First-principles data

HNEt2 adsorbed on fluorinated α-Al2O3(0001), with 15.3 bridging F per nm², molecular adsorption, coverage 0.73 nm⁻² by RPBE-D3//r2SCAN+rVV10 (remark: not checked against measurements) -> adsorption energy (negative if bound) -0.39 eV
atomic Cl adsorbate on dimer-reconstructed Ge(100)-(2×1) carrying one H per dimer atom, coverage of 0.78 × 10¹⁴ cm⁻² by RPBE-D3//r2SCAN+rVV10 (remark: not checked against measurements; a self-trapped state could be lower; the gap nearly closes, so it's sensitive to the cell and method) -> adsorption energy (negative if bound) -1.84 eV, adsorption energy (against half a free Cl2 molecule) -0.54 eV
HBr adsorbate on a clean MgO(100) substrate, molecular adsorption, coverage 0.71 nm⁻² by RPBE-D3//r2SCAN+rVV10 (remark: not checked against measurements; at best metastable, as a reacted form is lower in r2SCAN+rVV10) -> adsorption energy (negative if bound) -0.27 eV
Ti(OMe)4 adsorbed on Si0.5Ge0.5(100)-(2×1), with one H on each dimer atom, molecular adsorption, coverage 0.82 nm⁻² by ωB97M-V//r2SCAN+rVV10 (remark: not checked against measurements; one random arrangement of the alloy; counts from the monomer, though the vapour can be largely dimers) -> adsorption energy (negative if bound) -0.69 eV
H2S adsorbed on hydroxylated tetragonal SrTiO3(001), SrO-ended, with 3.3 OH that bridge two Sr and 3.3 lattice OH per nm², coverage 0.83 per nm², intact by HSE06-D3//r2SCAN+rVV10 (remark: not checked against measurements; the real surface's reconstruction is left out; the surface is metastable, as it has a lower form; at best metastable, as a reacted form is lower in r2SCAN+rVV10) -> adsorption energy (negative if bound) -0.73 eV
adsorbed SiCl₄ on a bare monoclinic ZrO₂ (1̄11) surface, molecular adsorption, coverage 0.75 nm⁻² by RPA+rSE@PBEsol//r2SCAN+rVV10 (remark: not checked against measurements; at best metastable, as a reacted form is lower in r2SCAN+rVV10) -> adsorption energy (negative if bound) -1.66 eV
Al(iPr2AMD)(CH₃)₂ adsorbed on NiAl(110) with mixed Al–Ni termination, iPr-amd: N,N'-diisopropylacetamidinate by rev-vdW-DF2 (remark: this method missed its lab check) -> adsorption energy (negative if bound) -0.82 eV, formation energy (against Al(s), CH4(g), NH3(g) and H2(g)) 5.86 eV
adsorbed CH₃CH₂CH₃ on N/Ti-terminated TiN(100) by rev-vdW-DF2 (remark: this method missed its lab check) -> adsorption energy (negative if bound) -0.35 eV, formation energy (against CH4(g) and H2(g)) 0.98 eV